First-principles data

AlH(CH3)2(ads) + Ti(CH3)Cl3(ads) → AlH(CH3)2Cl(ads) + Ti(CH3)Cl2(ads) on Al-terminated γ-TiAl(110) / harmonic transition-state theory on RPBE//rev-vdW-DF2 (remark: a bond is so stretched that an adsorbate may be little more than its pieces; may include the slab's own magnetism) / base-10 logarithm of the per-site reverse rate constant in s⁻¹ at 300 °C and unit coverages 6.7
formation of SiI2* and an adsorbed bromine atom from SiBrI2* on silicon-terminated C49-type TiSi2(021) (Miller indices for a < c < b) / harmonic transition-state theory on rev-vdW-DF2 (remark: this method missed its lab check on barriers; an adsorbate has partly split; the barrier may be far too high, as the path may not begin at the reactant's lowest pose; an earlier saddle may be higher) / base-10 logarithm of the per-site reverse rate constant in s⁻¹ at 300 °C and unit coverages 2.9